formula, symmetry, method, formation energy per atom [eV per atom]
Ba3Ag2In, #123, r2SCAN meta-GGA, -0.33
Cm2O2S, P-3m1, r2SCAN meta-GGA, -3.27
FeH2P3O10, #14, r2SCAN+U, -2.10
Ba7Se5S, #63, r2SCAN+rVV10, -2.14